Computed values

1. bare CoSi2(111), ending in a Si-Co-Si trilayer, C atom (in C4CoO4; bonded to O and Co; C-O 1.14 Å, C-Co 1.78 Å; one of 4 alike) of reacted Co2(CO)8 (split into 2 × C4CoO4 (on Co and Si)), coverage 0.91 per nm²: r²SCAN on r²SCAN+rVV10 geometries (remark: other products may be lower) ground-state QTAIM charge of C 1.05 e, Bader charge on C in the core-hole state, including the charge of the hole 0.41 e, Bader electrons gained by the adsorbate upon core-hole creation (overestimates the charge transfer) 0.93, highest minus lowest initial-state C 1s core-level shift (CLS) among like atoms 0.11 eV
2. clean (101̄0) surface of AlN, C atom (bonded to 2 O, and to N of the surface) of intact adsorbed CO2, surface coverage 1.08 nm⁻²: r²SCAN on r²SCAN+rVV10 geometries ground-state QTAIM charge of C 2.04 e
3. amorphous SiO2 with 4.1 OH per nm², C atom (in C12H31MoN4; bonded to 3 H and C; one of 6 alike) of reacted Mo(NtBu)2(NMe2)2 (turned into C12H31MoN4 (with H from the slab, on O)), coverage 0.34 per nm²: r²SCAN on r²SCAN+rVV10 geometries (remark: one small patch, and a learned potential made the glass; the surface is metastable, as it has a lower form; other products may be lower) ground-state QTAIM charge of C 0.01 e, Bader charge on C in the core-hole state, including the charge of the hole -1.10 e, Bader electrons gained by the adsorbate upon core-hole creation (overestimates the charge transfer) 0.07, highest minus lowest initial-state C 1s core-level shift (CLS) among like atoms 0.35 eV
4. clean (110) surface of RuAl, C atom (in C2H6Al; bonded to 3 H and Al) of reacted AlHMe2 (split into C2H6Al (on Ru) and H (on Ru)), surface coverage 1.00 nm⁻²: r²SCAN on r²SCAN+rVV10 geometries (remark: other products may be lower) ground-state QTAIM charge of C -0.70 e, Bader charge on C in the core-hole state, including the charge of the hole -1.35 e, Bader electrons gained by the adsorbate upon core-hole creation (overestimates the charge transfer) 0.61